Computed values

## cubic strontium disilicide (001) in P4332, cubic, film thickness 6.5 Å
GGA-PBEsol results
average nearest-neighbour interatomic distance: 2.607 Å
z_max − z_min of the slab's atomic positions: 5.109 Å
minimum interatomic distance: 2.328 Å

## rhombohedral CdGeCl6 in R3, rhombohedral, atomically thin sheet, layer number N = 1
PBE+D3(BJ) results
average nearest-neighbour interatomic distance: 2.371 Å
geometric thickness (center to center of the outermost atoms): 2.755 Å
a-axis length: 6.373 Å

## La2YScO6 in Cm, (010) surface, 3.7 Å film
DFT-LDA results
average nearest-neighbour interatomic distance: 2.093 Å
z_max − z_min of the slab's atomic positions: 3.344 Å
minimum interatomic distance: 1.923 Å

## monoclinic copper germanium selenide (010) in Cc, monoclinic, film thickness 6.0 Å
r²SCAN results
average nearest-neighbour interatomic distance: 2.368 Å
z_max − z_min of the slab's atomic positions: 4.473 Å
minimum interatomic distance: 2.339 Å

## matlockite (PbFCl) in P4/nmm, (100) surface, 10.2 Å film
GGA-PBEsol results
average nearest-neighbour interatomic distance: 2.592 Å
z_max − z_min of the slab's atomic positions: 8.170 Å
minimum interatomic distance: 2.293 Å

## TiNiCu in I4mm, (110) surface, 11.1 Å film
GGA-PBE results
average nearest-neighbour interatomic distance: 2.488 Å
z_max − z_min of the slab's atomic positions: 8.910 Å
minimum interatomic distance: 2.395 Å

## monoclinic GaAl5 (100) in C2/m, monoclinic, film thickness 18.1 Å
GGA-PBEsol results
average nearest-neighbour interatomic distance: 2.798 Å
z_max − z_min of the slab's atomic positions: 16.18 Å
minimum interatomic distance: 2.786 Å

## rhombohedral InGaSeTe in R3m, rhombohedral, atomically thin sheet, layer number N = 1
PBE+D3(BJ) results
average nearest-neighbour interatomic distance: 2.635 Å
geometric thickness (center to center of the outermost atoms): 5.242 Å
a-axis length: 4.030 Å

## PbCdTe2 in R-3m, (11-20) surface, 4.4 Å film
GGA-PBEsol results
average nearest-neighbour interatomic distance: 2.833 Å
z_max − z_min of the slab's atomic positions: 2.465 Å
minimum interatomic distance: 2.786 Å

## FeSi-type chromium monosilicide (001), film thickness 11.4 Å
GGA-PBEsol results
remark: doubtful
average nearest-neighbour interatomic distance: 2.300 Å
z_max − z_min of the slab's atomic positions: 9.973 Å
minimum interatomic distance: 2.207 Å

## δ-Pd2Al3 (0001), film thickness 5.2 Å
GGA-PBE results
average nearest-neighbour interatomic distance: 2.570 Å
z_max − z_min of the slab's atomic positions: 3.360 Å
minimum interatomic distance: 2.557 Å

## orthorhombic WMoSe4 in Pmma, orthorhombic, atomically thin sheet, layer number N = 1
PBE+D3(BJ) results
average nearest-neighbour interatomic distance: 2.532 Å
geometric thickness (center to center of the outermost atoms): 3.361 Å
a-axis length: 3.283 Å
b: 5.686 Å

## orthorhombic Hf2GaSi (100) in Pmn21, orthorhombic, film thickness 5.6 Å
GGA-PBEsol results
average nearest-neighbour interatomic distance: 2.599 Å
z_max − z_min of the slab's atomic positions: 4.231 Å

## Li2PdGa in F-43m, (110) surface, 8.5 Å film
GGA-PBEsol results
average nearest-neighbour interatomic distance: 2.531 Å
z_max − z_min of the slab's atomic positions: 7.030 Å
minimum interatomic distance: 2.473 Å

## ZnWO4 in P2/c, (001) surface, 7.4 Å film
GGA-PBEsol results
average nearest-neighbour interatomic distance: 1.857 Å
z_max − z_min of the slab's atomic positions: 6.769 Å
minimum interatomic distance: 1.772 Å

## monoclinic In3Se2S in Cm, monoclinic, atomically thin sheet, 2L
PBE+D3(BJ) results
average nearest-neighbour interatomic distance: 2.594 Å
geometric thickness (center to center of the outermost atoms): 13.71 Å
mean interlayer distance: 8.262 Å